Simulation summary

According to N12, TiPt4Al3 [P4/mmm] has a density of states within about 0.2 eV of the Fermi level of 0.494 states/eV per atom.

According to DFT-r2SCAN, trigonal ordered Ba0.5Ca0.5ZnGa [P-3m1, #164] has a density of states within about 0.2 eV of the Fermi level of 0.397 states/eV per atom, a Drude plasma energy (mean over directions) of 3.613 eV, a Drude plasma energy (in the basal plane) of 3.772 eV, a Drude plasma energy (along c) of 3.273 eV, a resistivity times mean free path, ρλ (mean over directions) of 22.45 10⁻¹⁶ Ω m² and a resistivity times mean free path, ρλ (in the basal plane) of 20.89 10⁻¹⁶ Ω m².

At the LDA+SOC level, tetragonal Ag2MgSc3 [P4/mmm, #123] shows a density of states within about 0.2 eV of the Fermi level of 1.076 states/eV per atom.

At the DFT-PBEsol level, trigonal As2LaPd2Sr [P-3m1, #164] shows a density of states within about 0.2 eV of the Fermi level of 0.268 states/eV per atom, a shear modulus (Hill average) of 34.64 GPa, a Young's modulus (Hill average) of 91.38 GPa, an elastic constant C11 of 163.2 GPa, an elastic constant C12 of 102.5 GPa and an elastic constant C13 of 41.03 GPa.